First-principles data

## ZrMoN2 in P-6m2, (11-20) surface, 9.0 Å film
DFT-PBE results
mean distance to the nearest neighbour: 2.117 Å
distance between the film's outermost nuclei: 7.677 Å
shortest distance between two atoms: 2.034 Å

## tetragonal ThSiO4 in I4_1/amd, (110) slab, film thickness 12.6 Å
DFT-r2SCAN results
mean distance to the nearest neighbour: 1.755 Å
distance between the film's outermost nuclei: 11.92 Å
shortest distance between two atoms: 1.628 Å